r2SCAN meta-GGA gives Cr at the Si position (Cr_Si) in BaSi2 (P4332, no. 212) (sublattice concentration 1/16) (remark: doubtful: the moment doesn't fit the electron count, so bands are partly filled on this k-mesh) a computed energy gap between occupied and unoccupied states of 0.000 eV.